Simulation summary

| compound | system | theory | remark | result |
|---|---|---|---|---|
| amorphous In-Ga-Zn oxide (In:Ga:Zn = 1:1:4) | O atom (neighbours Ga at 1.83 Å (which has 4 O), Ga at 1.85 Å (4 O), In at 2.23 Å (6 O); 2.88 Å from the defect) at an O vacancy holding one H (charge +1; as H on metal; the missing O was bonded to 1 In, 1 Ga and 1 Zn; nearest metals In at 1.8 Å, Zn at 2.5 Å, Ga at 2.6 Å, In at 3.2 Å and Zn at 3.4 Å) | DFT-r2SCAN | not checked against measurements; a learned potential made the glass; without the cell's charged background, about 0.2 eV higher per unit of positive charge; with the core hole its sign may differ | initial-state O 1s binding-energy shift (relative to its element's mean in the defect-free film) 0.56 eV; initial-state O 1s binding-energy shift (relative to the same atom without the defect) 0.30 eV |
| a-InGaZnO (In:Ga:Zn = 1:2:1) | O atom (bonded to 1 In and 2 Ga; 3.09 Å from the defect) at an O vacancy (charge +2; the missing O was bonded to 1 In and 2 Ga; nearest metals Ga at 2.0 Å, In at 2.4 Å, Ga at 2.6 Å, Zn at 2.6 Å and In at 3.2 Å) | DFT-r2SCAN | not checked against measurements; a learned potential made the glass; includes a lasting rearrangement of the glass; without the cell's charged background, about 0.2 eV higher per unit of positive charge; with the core hole its sign may differ | initial-state O 1s binding-energy shift (relative to its element's mean in the defect-free film) 0.17 eV; initial-state O 1s binding-energy shift (relative to the same atom without the defect) -0.19 eV |
| a-InGaZnO (In:Ga:Zn = 2:1:2) | O atom (bonded to 1 In, 1 Ga and 2 Zn; 3.64 Å from the defect) at interstitial H (charge -1; as H on metal; nearest metals Ga at 1.7 Å, Ga at 1.8 Å, In at 2.7 Å, Zn at 3.0 Å and Ga at 3.3 Å) | DFT-r2SCAN | not checked against measurements; a learned potential made the glass; usually not the lowest form at this charge; without the cell's charged background, about 0.2 eV higher per unit of positive charge; with the core hole its sign may differ | initial-state O 1s binding-energy shift (relative to its element's mean in the defect-free film) 0.14 eV; initial-state O 1s binding-energy shift (relative to the same atom without the defect) 0.12 eV |
| amorphous In-Ga-Zn oxide (In:Ga:Zn = 2:2:1) | O atom (neighbours Ga at 1.88 Å (which has 4 O), Ga at 1.90 Å (4 O), In at 2.12 Å (6 O)), defect-free, quenched sample 7 | DFT-r2SCAN | not checked against measurements; a learned potential made the glass | initial-state O 1s binding-energy shift (relative to its element's mean in the defect-free film) 0.43 eV |
| amorphous In-Ga-Zn oxide (In:Ga:Zn = 2:1:1) | O atom (bonded to 3 In and 1 Zn; 3.94 Å from the defect) at interstitial H (charge -1; as H on metal; nearest metals In at 1.8 Å, Zn at 1.9 Å, Zn at 1.9 Å, Zn at 2.3 Å and Ga at 3.2 Å) | DFT-r2SCAN | not checked against measurements; a learned potential made the glass; usually not the lowest form at this charge; without the cell's charged background, about 0.2 eV higher per unit of positive charge; with the core hole its sign may differ | initial-state O 1s binding-energy shift (relative to its element's mean in the defect-free film) 0.24 eV; initial-state O 1s binding-energy shift (relative to the same atom without the defect) 0.05 eV |
| non-crystalline InGaZnO$_4$ | O atom (bonded to 1 In, 2 Ga and 1 Zn; 3.60 Å from the defect) at interstitial H (charge +1; as a hydroxyl; nearest metals Ga at 2.5 Å, Zn at 2.5 Å, Zn at 2.7 Å, Ga at 2.7 Å and Ga at 2.8 Å) | DFT-r2SCAN | not checked against measurements; a learned potential made the glass; includes a lasting rearrangement of the glass; without the cell's charged background, about 0.2 eV higher per unit of positive charge; with the core hole its sign may differ | initial-state O 1s binding-energy shift (relative to its element's mean in the defect-free film) 0.47 eV; initial-state O 1s binding-energy shift (relative to the same atom without the defect) 0.14 eV |
| amorphous In-Zn oxide (In:Zn = 1:1) | O atom (bonded to 2 In and 2 Zn; 3.40 Å from the defect) at an O vacancy (charge 0; the missing O was bonded to 2 In and 3 Zn; nearest metals Zn at 1.7 Å, In at 2.0 Å, Zn at 2.2 Å, Zn at 2.6 Å and In at 2.6 Å) | DFT-r2SCAN | not checked against measurements; a learned potential made the glass; with the core hole its sign may differ | initial-state O 1s binding-energy shift (relative to its element's mean in the defect-free film) 0.05 eV; initial-state O 1s binding-energy shift (relative to the same atom without the defect) -0.10 eV |
| amorphous In-Ga-Zn oxide (In:Ga:Zn = 4:2:3) | O atom (bonded to 1 In, 1 Ga and 1 Zn; 1.86 Å from the defect) at interstitial H (charge -1; as a hydroxyl; nearest metals Ga at 2.3 Å, Zn at 2.5 Å, Zn at 2.5 Å, Zn at 2.5 Å and Ga at 2.6 Å) | DFT-r2SCAN | not checked against measurements; a learned potential made the glass; it may ionize in a larger cell; metals trap two of the electrons, and in HSE06 such forms are almost never as stable as charge +1; without the cell's charged background, about 0.2 eV higher per unit of positive charge; with the core hole its sign may differ | initial-state O 1s binding-energy shift (relative to its element's mean in the defect-free film) -0.02 eV; initial-state O 1s binding-energy shift (relative to the same atom without the defect) -0.07 eV |
| a-InGaZnO (In:Ga:Zn = 1:1:2) | O atom (bonded to 2 In and 1 Ga; 3.72 Å from the defect) at interstitial H (charge -1; as a hydroxyl; nearest metals Zn at 2.3 Å, Zn at 2.4 Å, In at 2.5 Å, Ga at 2.6 Å and Ga at 2.8 Å) | DFT-r2SCAN | not checked against measurements; a learned potential made the glass; it may ionize in a larger cell; metals trap two of the electrons, and in HSE06 such forms are almost never as stable as charge +1; without the cell's charged background, about 0.2 eV higher per unit of positive charge; with the core hole its sign may differ | initial-state O 1s binding-energy shift (relative to its element's mean in the defect-free film) 0.45 eV; initial-state O 1s binding-energy shift (relative to the same atom without the defect) -0.09 eV |
| a-InGaZnO (In:Ga:Zn = 1:3:2) | O atom (bonded to 1 In, 1 Ga and 1 Zn; 2.49 Å from the defect) at an O vacancy holding one H (charge +1; as H on metal; the missing O was bonded to 1 In, 1 Ga and 2 Zn; nearest metals Ga at 1.8 Å, Zn at 1.9 Å, In at 2.4 Å, Zn at 2.6 Å and Ga at 3.6 Å) | DFT-r2SCAN | not checked against measurements; a learned potential made the glass; without the cell's charged background, about 0.2 eV higher per unit of positive charge; with the core hole its sign may differ | initial-state O 1s binding-energy shift (relative to its element's mean in the defect-free film) 0.03 eV; initial-state O 1s binding-energy shift (relative to the same atom without the defect) 0.20 eV |
| a-In-Zn-O (cation ratio In:Zn = 1:5) | O atom (bonded to 3 Zn; 3.88 Å from the defect) at an O vacancy (charge +2; the missing O was bonded to 4 Zn; nearest metals Zn at 1.9 Å, Zn at 2.3 Å, Zn at 2.3 Å, Zn at 2.6 Å and Zn at 3.1 Å) | DFT-r2SCAN | not checked against measurements; a learned potential made the glass; without the cell's charged background, about 0.2 eV higher per unit of positive charge; with the core hole its sign may differ | initial-state O 1s binding-energy shift (relative to its element's mean in the defect-free film) -0.70 eV; initial-state O 1s binding-energy shift (relative to the same atom without the defect) -0.22 eV |
| non-crystalline Ga$_2$O$_3$ | O atom (bonded to 3 Ga; 2.84 Å from the defect) at interstitial H (charge -1; as a hydroxyl; nearest metals Ga at 2.2 Å, Ga at 2.7 Å, Ga at 3.0 Å, Ga at 3.2 Å and Ga at 3.3 Å) | DFT-r2SCAN | not checked against measurements; a learned potential made the glass; metals trap two of the electrons, and in HSE06 such forms are almost never as stable as charge +1; includes a lasting rearrangement of the glass; without the cell's charged background, about 0.2 eV higher per unit of positive charge; with the core hole its sign may differ | initial-state O 1s binding-energy shift (relative to its element's mean in the defect-free film) -0.27 eV; initial-state O 1s binding-energy shift (relative to the same atom without the defect) 0.02 eV |
| a-InGaZnO (In:Ga:Zn = 5:1:3) | O atom (bonded to 3 In and 1 Zn; to 2 In and 1 Zn without the defect; 3.43 Å from the defect) at an O vacancy (charge 0; the missing O was bonded to 4 In; nearest metals In at 1.8 Å, In at 2.2 Å, In at 2.3 Å, In at 2.5 Å and In at 3.7 Å) | DFT-r2SCAN | not checked against measurements; a learned potential made the glass; with the core hole its sign may differ | initial-state O 1s binding-energy shift (relative to its element's mean in the defect-free film) -0.10 eV; initial-state O 1s binding-energy shift (relative to the same atom without the defect) -0.03 eV |
| a-InGaZnO (In:Ga:Zn = 5:1:6) | O atom (bonded to 1 In and 3 Zn; 3.46 Å from the defect) at an O vacancy holding one H (charge -1; as H on metal; the missing O was bonded to 2 In and 2 Zn; nearest metals Zn at 1.8 Å, In at 2.0 Å, Zn at 2.3 Å, In at 2.7 Å and In at 3.7 Å) | DFT-r2SCAN | not checked against measurements; a learned potential made the glass; it may ionize in a larger cell; metals trap two of the electrons, and in HSE06 such forms are almost never as stable as charge +1; without the cell's charged background, about 0.2 eV higher per unit of positive charge; with the core hole its sign may differ | initial-state O 1s binding-energy shift (relative to its element's mean in the defect-free film) -0.20 eV; initial-state O 1s binding-energy shift (relative to the same atom without the defect) -0.02 eV |
| a-In-Ga-O (cation ratio In:Ga = 1:5) | O atom (bonded to 3 Ga; 2.71 Å from the defect) at interstitial H (charge -1; as a hydroxyl; nearest metals Ga at 2.4 Å, Ga at 2.4 Å, In at 2.5 Å, In at 2.6 Å and Ga at 3.0 Å) | DFT-r2SCAN | not checked against measurements; a learned potential made the glass; metals trap two of the electrons, and in HSE06 such forms are almost never as stable as charge +1; without the cell's charged background, about 0.2 eV higher per unit of positive charge; with the core hole its sign may differ | initial-state O 1s binding-energy shift (relative to its element's mean in the defect-free film) 0.53 eV; initial-state O 1s binding-energy shift (relative to the same atom without the defect) -0.20 eV |
| a-In-Ga-O (cation ratio In:Ga = 2:1) | O atom (bonded to 2 In and 2 Ga; 3.40 Å from the defect) at an O vacancy (charge 0; the missing O was bonded to 3 In and 1 Ga; nearest metals In at 1.7 Å, In at 2.0 Å, Ga at 2.2 Å, In at 2.7 Å and Ga at 3.3 Å) | DFT-r2SCAN | not checked against measurements; a learned potential made the glass; includes a lasting rearrangement of the glass; with the core hole its sign may differ | initial-state O 1s binding-energy shift (relative to its element's mean in the defect-free film) 0.50 eV; initial-state O 1s binding-energy shift (relative to the same atom without the defect) 0.29 eV |